DFT results

Q: What does PBEsol on HSE06 geometries give for a magnesium-vacancy complex (Va_C–Mg_C) in cubic diamond (carbon) (paramagnetic S = 3/2 center, net charge +1, roughly C2h geometry) (remark: a state with opposed spins is lower; the ground state is unsure; not a gapped ground state in this method)?
A: The net spin on all the C atoms is 2.84 electrons and the net spin on all the Mg atoms is 0.16 electrons.

Task: estimate the rev-vdW-DF2 result for the reaction Al(C2H5)2(hfac)* → Al(C2H5)(hfac)* + C2H5* on Al/Cu-terminated η2-CuAl(001) (axes b < c < a) (hfac: hexafluoroacetylacetonate) (remark: this method puts whole depositions too far uphill).
Answer: reaction energy (each species adsorbed separately) -0.71 eV

Q: What does DD-PBE0 on HSE06 geometries give for a titanium–germanium defect pair (Ti_Ga–Ge_Ga) in β-gallium oxide (charge +1, spin 1/2, on the Ga site with 4 O at a mean 1.84 Å and the Ga site with 6 O at a mean 2.00 Å, about C1 symmetry, nucleus: Ge with 4 O at 1.75 to 1.77 Å, part of the defect, 3.34 Å from the atom with the most spin)?
A: The quadrupole coupling eQVzz/h of ⁷³Ge is 20.4 MHz and the net spin on the atom (in its Voronoi cell) is 0.003 electrons.

Task: estimate the optB88-vdW on rev-vdW-DF2 geometries result for an ordered monolayer of the phosphonic acid C18H39O3P (R-PO(OH)2 → RPO3H* + ½ H2, R = octadecyl) on clean Nb(110) single-crystal surface (2-molecule cell, 3.72 molecules/nm²) (remark: not checked against measurements; noisy by about 0.05 eV).
Answer: work function of the uncoated surface 4.71 eV

Q: What does HSE06-D3(BJ)//r2SCAN+rVV10 give for the ligand transfer F* + AlCl3 → Cl* + AlFCl2, which hands Cl to a top La atom (originally bonded to 9 F) on LaF3 (0001) surface (1.33 nm² surface cell) (remark: not checked against measurements)?
A: The adsorption energy before reaction (negative if bound) is -2.42 eV, the reaction energy (from the separated reactants to the separated products) is -0.45 eV, the reaction energy (from the separated reactants to the adsorbed products, before desorption) is -3.06 eV and the desorption energy of the gaseous product is 2.60 eV.

Task: estimate the rev-vdW-DF2 on r2SCAN+rVV10 geometries result for the reaction Ti-O + NH3 → Ti-NH2 + H-O of one molecule with one Ti-O bond in SrTiO3 (amorphous) (at a representative 1.83 Å Ti–O bond, attacked Ti coordinated by 5 O, leaving O by 2 Ti and 2 Sr at 90°, 94° and 129° to the bond) (remark: barely checked against measurements; a learned potential made the glass; other bonds change too; probably about 0.2 eV too low, to judge by coupled cluster on molecules; the search is unsure in glasses with a metal; the attacked bond doesn't fully break).
Answer: transition-state energy (relative to the free gas and the empty glass) 1.87 eV

Task: estimate the r2SCAN+rVV10//rev-vdW-DF2 result for CH4 on Ni-terminated δ-Ni2Si(100) (b < a < c setting) with 7.6 CH3 nm⁻² preadsorbed (surface cell area 1.05 nm²) (remark: the same calculation in rev-vdW-DF2 missed its lab check on clean surfaces; the search may have missed a lower arrangement of the layer).
Answer: adsorption energy (negative if bound) -0.14 eV and change in adsorption energy from the clean surface (positive if weaker) 0.23 eV

Task: estimate the PBEsol on HSE06 geometries result for rhenium replacing silicon in beta-silicon nitride (charge 0, spin 1/2, about Cs symmetry, nucleus: Si with 4 N at 1.72 to 1.73 Å, 5.28 Å from the atom with the most spin, mean of 2 alike).
Answer: net spin on the atom (in its Voronoi cell) 0.001 electrons

Q: What does optB86b-vdW on r2SCAN geometries give for gallium replacing scandium in AlSc (space group Pm-3m) (element-rich limits at μi = μi(pure element) or where a vacancy formation energy reaches zero, other compounds neglected) (remark: not checked against measurements)?
A: The solution energy (Sc-rich, Ga from bulk Ga) is 1.06 eV and the solution energy (Al-rich, Ga from bulk Ga) is 0.11 eV.

Task: estimate the PBEsol ΔSCF on r2SCAN+rVV10 geometries result for a C atom (in CO; bonded to O, and to 3 Rh of the surface; one of 2 alike) of reacted dicobalt hexacarbonyl tert-butylacetylene (split into C10H10Co2O4 (on Rh) and 2 × CO (on Rh)) on uncovered (111) face of rhodium (adsorbed at a surface density of 1.01 × 10¹⁴ per cm²) (remark: not checked against measurements; other products may be lower).
Answer: core-level C 1s binding-energy shift (relative to C bonded to O and Co in gaseous CCTBA, a mean over 6 such atoms, after adding the adsorbate-free surface's work function) -2.55 eV

Task: estimate the rev-vdW-DF2 result for the band of the symmetric Hf-O stretch of O bonded to Hf and Zr (mixed with the Zr-O stretch of O bonded to Hf and Zr; antisymmetric Zr-O stretch of O bonded to Hf and three Zr; one mode per cell) at the reacting site after the step O-H* + O-HfCl3* → (O)2HfCl2* + HCl (earlier: HfCl4 binds at O-H and loses Cl as HCl) on hydroxylated m-ZrO2(-111) with 4.5 bridging OH/nm² (cell area 1.3 nm²) (remark: such values missed their lab check in r2SCAN+rVV10; the product may have lower forms).
Answer: harmonic wavenumber 597 cm-1

Task: estimate the DFT-r2SCAN result for technetium replacing indium in ZB indium phosphide (most stable geometry for each charge state).
Answer: isotropic principal value of the elastic dipole (positive if it expands the crystal) (charge +1, Fermi level at the valence band top) -5.2 eV

Task: estimate the LAK on r2SCAN geometries result for BAs (F-43m) with Si replacing 1.56% of the As atoms (5.7×10²⁰ cm⁻³) (non-SOC calculation, ordered array of neutral impurities, host at its undoped r2SCAN lattice constants) (remark: not checked against measurements).
Answer: Fermi level below the valence band edge (undoped host with as many holes in rigid bands) 0.249 eV and density of states at the Fermi level (undoped host with as many holes in rigid bands) 3.6e+21 per eV per cm³

Task: estimate the LAK on r2SCAN geometries result for a Zn atom (bonded to 5 O; to 4 O without the defect; 3.10 Å from the defect) at interstitial H (charge +1; as a hydroxyl; nearest metals Ga at 2.4 Å, In at 2.7 Å, Ga at 3.0 Å, Zn at 3.1 Å and Ga at 3.4 Å) in amorphous In-Ga-Zn oxide (In:Ga:Zn = 1:4:1) (remark: such values missed their lab check; a learned potential made the glass; the sign means little, as η is near 1).
Answer: quadrupole coupling C_Q of ⁶⁷Zn 29.7 MHz

Task: estimate the r2SCAN+rVV10 result for a gain peak (mostly the O-H stretch of weakly hydrogen-bonded OH bonded to Si; the higher in wavenumber of 2 such) in the infrared difference spectrum (after less before, reacting groups only, field normal to the surface, 20 cm-1 line width) of the step O-MoCl4* + SiH4 → O-MoHCl3* + SiH3Cl (earlier: MoCl5 binds at O-H and loses Cl as HCl) on (101)-oriented alpha-cristobalite SiO2 with 4.9 Q3 Si-OH surface sites per nm² (cell area 1.6 nm²) (remark: not checked against measurements; noisy force constants; the product may have lower forms).
Answer: infrared intensity gained (per cell, as that of one line of the same height) 110 km/mol

Task: estimate the r2SCAN on HSE06 geometries result for a zirconium–hafnium defect pair (Zr_Al–Hf_Al) in corundum (alumina) (charge -1, spin 1/2, about C1 symmetry, nucleus: O with 3 Al at 1.83 to 2.12 Å and 1 Hf at 2.12 Å, 3.29 Å from the atom with the most spin) (remark: in a test radical the isotropic part was over 25% off the all-electron value).
Answer: isotropic ¹⁷O hyperfine coupling a -9.64 MHz and axial ¹⁷O hyperfine coupling b (A∥ = a + 2b) -4.18 MHz